Computed values

[DFT-r2SCAN] HoCo3Ga2 [P6/mmm]: states at the Fermi level per eV per atom of its element (Ho 5d) = 0.35, states at the Fermi level per eV per atom of its element (Co 3d) = 0.70, states at the Fermi level per eV per atom of its element (Ga 4s) = 0.020, states at the Fermi level per eV per atom of its element (Ga 4p) = 0.23
[DFT-r2SCAN] BaPdAuSn2 [#129]: states at the Fermi level per eV per atom of its element (Ba 5d) = 0.55, states at the Fermi level per eV per atom of its element (Pd 4d) = 0.30, states at the Fermi level per eV per atom of its element (Au 5d) = 0.10, states at the Fermi level per eV per atom of its element (Sn 5s) = 0.069, states at the Fermi level per eV per atom of its element (Sn 5p) = 0.58
[DFT-r2SCAN] Mg4AuSn2 [#65]: states at the Fermi level per eV per atom of its element (Au 5d) = 0.057, states at the Fermi level per eV per atom of its element (Sn 5s) = 0.042, states at the Fermi level per eV per atom of its element (Sn 5p) = 0.70
[DFT-r2SCAN] ScCrPt6 [#123]: states at the Fermi level per eV per atom of its element (Sc 3d) = 0.29, states at the Fermi level per eV per atom of its element (Cr 3d) = 1.73, states at the Fermi level per eV per atom of its element (Pt 5d) = 0.96
[DFT-r2SCAN] Zr4Ta2Ga3C3 [C2/c]: states at the Fermi level per eV per atom of its element (Zr 4d) = 0.47, states at the Fermi level per eV per atom of its element (Ta 5d) = 0.48, states at the Fermi level per eV per atom of its element (Ga 4s) = 0.013, states at the Fermi level per eV per atom of its element (Ga 4p) = 0.14, states at the Fermi level per eV per atom of its element (C 2p) = 0.036
[DFT-r2SCAN] Ni9IrGe2 [P4/mmm]: states at the Fermi level per eV per atom of its element (Ni 3d) = 0.92, states at the Fermi level per eV per atom of its element (Ir 5d) = 1.08, states at the Fermi level per eV per atom of its element (Ge 4s) = 0.041, states at the Fermi level per eV per atom of its element (Ge 4p) = 0.20
[DFT-r2SCAN] Fe5Ni2 [#139]: states at the Fermi level per eV per atom of its element (Fe 3d) = 0.53, states at the Fermi level per eV per atom of its element (Ni 3d) = 1.23
[DFT-r2SCAN] Ca2Pt2ZnSn3 [Cm]: states at the Fermi level per eV per atom of its element (Ca 3d) = 0.29, states at the Fermi level per eV per atom of its element (Pt 5d) = 0.15, states at the Fermi level per eV per atom of its element (Zn 3d) = 0.008, states at the Fermi level per eV per atom of its element (Sn 5s) = 0.039, states at the Fermi level per eV per atom of its element (Sn 5p) = 0.30